Calculated properties

crystal, space group, case, method, result
Pd6TlAl intermetallic, #123, -, r2SCAN, theoretical bandgap energy 0.00 eV
LiEuInS3, Cmcm, -, "r2SCAN+U, with Eu²⁺ and U = 5 eV", r2SCAN+U band gap including 4f electrons 1.61 eV
uranium hafnium boride U2HfB4, #71, spin polarization neglected, r2SCAN, crystal density 14.05 g cm⁻³; cohesion energy 6.53 eV/atom; electronic DOS g(EF) 0.895 per eV per atom
barium copper hafnium selenide BaCu2HfSe4, #12, -, r2SCAN+rVV10, crystal density 6.79 g cm⁻³; signed distance to the hull of all other phases (positive above) 2 meV atom⁻¹; cohesion energy 4.77 eV/atom